Calculated properties

Within r2SCAN+rVV10 with PBEsol's Born charges and ε∞, TiO2:Al (rutile, 2 Al_Ti + 1 V_O in 8 f.u.) (energetically most favorable arrangement found, (110) epilayer strained to match IrO2, Cm space group, axes of the rutile parent cell with a ≤ b, single-domain fixed-cell response at 0 K) (remark: this method missed its lab check; the cell is polar, so this may be a frozen ferroelectric's response; r2SCAN+rVV10 missed a lab check of how strain shifts anatase's soft mode; undoped rutile TiO2 comes out much too soft) is found to have an out-of-plane induced polarization at 1 MV/cm (softer sense) of 2.82 μC cm⁻² and a capacitive energy density at 1 MV/cm (E ⊥ film plane, softer bias direction) of 1.42 J/cm³.
Within DD-RSH-CAM, Nb_In in GaInZnO4 (R3m, rhombohedral) (remark: a further charge may be stable) is found to have a highest stable charge state of 2 e and a lowest stable defect charge state of 0.00 e.
Within HSE06 hybrid DFT, C_P in In4AsP3 (P-43m, cubic) (chemically ordered alloy, elemental reservoirs (Δμ_i = 0 for all species)) (remark: not checked against measurements) is found to have a defect formation energy E^f for a mid-gap Fermi level of 3.38 eV, a thermodynamically stable charge state at E_F = E_VBM + E_g/2 of -1 e and an E_f(q = -1, E_F = E_VBM) of 3.96 eV.
Within r2SCAN+rVV10, polar orthorhombic (Pca21) Hf0.75Zr0.25O2 (stress-free, one quasi-random Hf24Zr8O64 cell, single domain, axis 1 the long one and 3 along the polarization as counted from fluorite) (remark: not checked against measurements) is found to have an elastic stiffness C44 of 96 GPa, an elastic stiffness C55 of 98 GPa and an elastic stiffness C66 of 139 GPa.
Within scalar-relativistic CCSD(T), a pair of neutral Si and Ar atoms in vacuum (lowest state found, E(AB) − E(A) − E(B)) (remark: not checked against measurements) is found to have a pair potential V(r) at r = 0.15 Å of 9127.1 eV, a pair potential V(r) at r = 0.2 Å of 5267.9 eV, a pair potential V(r) at r = 0.25 Å of 3313.0 eV, a pair potential V(r) at r = 0.3 Å of 2249.6 eV, a pair potential V(r) at r = 0.35 Å of 1633.1 eV and a pair potential V(r) at r = 0.4 Å of 1194.3 eV.
N-doped 4H-SiC (P6₃mc, 1.3×10²¹ cm⁻³, 2.78% of Si sites substituted) (neutral dopant in a periodic supercell, quasi-cubic site with 4 C neighbors, undoped r2SCAN lattice parameters, C_s site symmetry, without SOC) was studied in LAK on r2SCAN geometries (remark: not checked against measurements; another form is close in energy, and other methods may prefer it), where its doped-to-undoped conduction band velocity ratio at the filling level for one electron per dopant, corrected for supercell band folding equals 0.83, its spectral weight retained by the unfolded CB at the energy that one electron per dopant would fill it to equals 69 %, its contribution of nitrogen orbitals to the conduction band at the hypothetical Fermi surface for one electron per dopant equals 7.8 % and its conduction-band character from the original atom on the dopant site before substitution, at the one-electron-per-dopant Fermi level equals 1.7 %.
Within r2SCAN-D4/SMD//B3LYP-D4 with no outer waters, the aqueous conversion of [Fe(CH5N)(H2O)5]³⁺ (octahedral, sextet, ligand bound by 1 amine N) to [Fe(CH5N)(H2O)6]³⁺ (pentagonal bipyramidal, sextet, ligand bound by 1 amine N) (balanced by liquid water; ligand, in any protonation state: methylamine) (remark: not checked against measurements) is found to have a ΔG° at 25 °C of 31.4 kJ/mol.
An In atom (with a share of the trapped electrons; neighbours O at 2.09, 2.11, 2.11 and 2.13 Å; nearest metal In at 2.83 Å; 2.08 Å from the defect) at an O vacancy holding one H (charge -1; as H on metal; the missing O was bonded to 2 In and 1 Ga; nearest metals In at 1.8 Å, In at 2.1 Å, Ga at 2.1 Å, In at 3.7 Å and Ga at 3.7 Å) in amorphous In-Ga oxide (In:Ga = 1:1) was studied in r2SCAN ΔSCF (remark: not checked against measurements; a learned potential made the glass; metals trap two of the electrons, and in HSE06 such forms are almost never as stable as charge +1; without the cell's charged background, about 0.2 eV higher per unit of positive charge), where its In 3d XPS binding energy shift vs. the mean over In atoms in the defect-free film equals -0.32 eV.
The reaction O-H* + HfI4 → O-HfI3* + HI at a full inhibitor layer of trimethoxy(propyl)silane (bound by Si(nPr)(OMe)3 + H* → SiC5H13O2* + CH4O; 2.5 per nm²) on amorphous HfO2 with 6.7×10¹⁴ OH/cm² (10 Pa gas pressure, 1.19 nm² cell) was studied in transition-state theory on optB88-vdW//r2SCAN+rVV10 (remark: not checked against measurements; one patch of a glass that a learned potential made; the separated products may be too high; with estimated vibrations), where its Arrhenius activation energy for product desorption into the gas phase at 250 °C equals 0.44 eV and its 250 °C desorption rate constant of the gaseous product, as log10(k/s⁻¹) equals 11.2.
Within detailed balance with unit sticking on optB88-vdW//rev-vdW-DF2, surface-bound I2 on silicon-terminated TaSi2(10-12) (remark: the same calculation in rev-vdW-DF2 missed its lab check on binding energies) is found to have a log10(k_des/s⁻¹) at 200 °C of 7.7, a log10(k_des/s⁻¹) at 300 °C of 9.0 and a log10(k_des/s⁻¹) at 400 °C of 9.8.
Mo2As3 (C2/m, monoclinic) (r²SCAN geometry, b < c < a setting) was studied in HSE06 hybrid DFT, where its average Fermi velocity equals 3.38 ×10⁵ m/s.
the gas-phase dissociation TaCl4(NEtMe)⁻ → TaCl4⁻ + NEtMe was studied in ωB97M-V//ωB97X-D3(BJ) (remark: not checked against measurements; a ground state's spin is unsure), where its dissociation energy at 0 K equals 3.36 eV.
A N_i-O_i pair in diamond cubic Si (Fd-3m, cubic) (charge-state-specific ground-state geometry) was studied in HSE06 hybrid DFT (remark: a charge isn't stable at this strain), where its strain-induced change in formation energy of the defect in charge state -1 with the Fermi level at the valence band maximum, most favourable orientation, (001) biaxial strain of -2% equals -300 meV and its strain-induced change in formation energy of the defect in charge state -1 with the Fermi level at the valence band maximum, most favourable orientation, (001) biaxial strain of +2% equals -544 meV.
the aqueous Si-Si cleavage reaction between HF and the SiH2(OH)-SiH2OH cluster model of silicon (1 M etchant, 3 more waters treated explicitly, associative channel) was studied in PBE0-D3(BJ)/SMD//B3LYP-D4 (remark: this method missed its lab check), where its overall free-energy barrier ΔG‡ (25 °C, largest climb from the reactants or any earlier minimum) equals 74.8 kJ/mol and its log10 k (Eyring, per bond, k in s⁻¹, 25 °C, 1 M etchant) equals -0.3.
Within PBEsol ΔSCF on r2SCAN+rVV10 geometries, a surface Al atom (bonded to 6 O; 1.3 Å below the surface's top heavy atom; one of 7 alike) of bare α-Al2O3(0001) (remark: its calibration, in a metal, may not carry over) is found to have an Al 2p3/2 binding energy (referenced to the vacuum level, calibrated to one measured line) of 78.45 eV.
In-doped wurtzite Al0.83Sc0.17N with In on 16.7% of cation sites (zero stress, one Al32Sc8In8N48 SQS supercell, best unconstrained minimum-energy path found for switching 48 f.u.) was studied in DFT (PBEsol) (remark: not checked against measurements), where its switching barrier E_b equals 80.0 meV per formula unit.
Triethylaluminium adsorbed on a full inhibitor layer of (dimethylamino)trimethylsilane (bound by SiMe3(NMe2) → SiC5H14N* + ½ H2; 1.9 per nm²) on clean Ru(0001) surface (slab cell with a surface area of 1.57 nm²) was studied in r2SCAN+rVV10 (remark: the inhibitors move aside, over an unknown barrier), where its shortest Al–N distance between the molecule and an inhibitor (Al in the molecule, N in the inhibitor) equals 2.10 Å, its z-position of the precursor Al relative to the top heavy atom of the undisturbed layer equals 1.3 Å and its net Bader charge on the adsorbed molecule equals 0.00 e.
Within rev-vdW-DF2, the reaction SiF* → F* + Si* on Si-terminated tetragonal MoSi2(112) (remark: not checked against measurements; the surface itself rearranges) is found to have a reaction energy with each species adsorbed separately of -0.63 eV.
Within r2SCAN ΔSCF on HSE06 geometries, a Si atom (bonded to 4 N at 1.70 to 1.79 Å; 0.9 Å into the amorphous Si3N4 from the interface) in a stack of GaN(1-100)–Si3N4 interface structure (remark: atoms' shifts narrowly missed their lab check; one small model of the interface; the frozen core made Si's shifts 12% too large in test molecules) is found to have a Si 2p binding energy shift relative to the average inside the amorphous Si3N4 of -0.22 eV.
the gas-phase dissociative ionization e⁻ + TeCl(NHMe) → Te(NHMe)⁺ + Cl + 2 e⁻ was studied in PBE0-D3(BJ)//ωB97X-D3(BJ) (remark: not checked against measurements; a ground state's spin is unsure), where its E_th (thermochemical, 0 K) equals 10.54 eV.
surface-bound OSiO on silicon-terminated tetragonal WSi2(112) was studied in optB88-vdW//rev-vdW-DF2 (remark: the same calculation in rev-vdW-DF2 missed its lab check; the surface itself rearranges), where its formation energy (gas-phase references: H2O, SiH4, H2) equals -2.84 eV.
[Sn(OH)6]2- + H3PO4 = [Sn(HPO4)(OH)4(H2O)]2- + H2O (aqueous) (ligand, in any protonation state: phosphate) was studied in ωB97M-V/SMD//B3LYP-D4 with no outer waters (remark: not checked against measurements, and ωB97M-V/SMD's mean absolute error on binding constants is 8.1 log units), where its decadic logarithm of K_eq at 25 °C equals 17.5 and its ΔG° of reaction at 25 °C equals -99.7 kJ/mol.
S substituting for Ni at the Σ11 (113)[1-10] symmetric tilt grain boundary in fluorite NiSi2 (one solute atom per 0.72 nm²) was studied in r2SCAN meta-GGA (remark: not checked against measurements), where its change in ideal work of separation per segregant atom, Rice-Wang thermodynamic model, segregant at its most favourable site on either fracture surface (negative if embrittling) equals -2.10 eV, its change in the Griffith work of interfacial separation due to the solute (most stable site on either fracture surface) equals -0.47 J/m^2 and its energy to transfer the solute from a substitutional site in bulk NiSi2 to its most stable site on either fracture surface equals -4.09 eV.
acetone adsorbed on bare β-Mo2N(001) (molecular adsorption, coverage 0.69 nm⁻²) was studied in rev-vdW-DF2 (remark: the same calculation in r2SCAN+rVV10 missed its lab check; the surface is metastable, as it has a lower form), where its ΔE_ads (negative means binding) equals -1.66 eV.